Calculated properties

- CsRb2AuC4N4 in Cc: HISS+SOC (remark: doubtful: the cell isn't fully relaxed) enthalpy of mixing ΔH_mix from the R3c end members Cs3AuC4N4 and Rb3AuC4N4 2.755 meV atom⁻¹